First-principles data

We ran M11 on Sr2SbI (R-3m) and found that its computed smallest direct gap is 5.894 eV. When L12 CrNi3 is calculated with AM05+SOC, the net spin moment is 0.5 μB per atom. When orthorhombic Cu9Sn2Rh (Immm, No. 71) is calculated with AM05, the electronic density of states near the Fermi level (within about 0.4 eV) is 0.427 states/eV per atom and the Cu3Sn–Cu3Rh mixing energy (I4/mmm endmembers as reference) is -10.20 meV per atom. We ran DFT-PBEsol on orthorhombic V2Nb2CN3 (Pmm2, No. 25) and found that its mean atomic volume is 10 Å³ per atom.